| Compound | Space group | Theory | Excess of the least direct gap over the band gap by DD-r2SCANH [eV] |
|---|---|---|---|
| KNbWO6 | Ima2 | DD-r²SCANH with spin-orbit coupling | 0.01 |
| YIn3Cl6 | P2_1/c | DD-r²SCANH with spin-orbit coupling | 0.17 |
| K3P7S19 | P1 | DD-r²SCANH | 0.06 |
| CuPSe4 | C2/c | DD-r²SCANH with spin-orbit coupling | 0.03 |
| KLuF4 (potassium lutetium tetrafluoride) | P2_1/m | DD-r²SCANH with spin-orbit coupling | 0.10 |
| Ba3Cu2S2F4 | Cmmm | DD-r²SCANH with spin-orbit coupling | 0.00 |
| CsCu3Se2 | P-3m1 | DD-r²SCANH with spin-orbit coupling | 0.01 |
| CsMg4P3 | P4/mmm | DD-r²SCANH with spin-orbit coupling | 0.06 |